Ag2CdGeS4 [Pmn21] was studied in r2SCAN meta-GGA, where its volume equals 23.0 A^3/atom.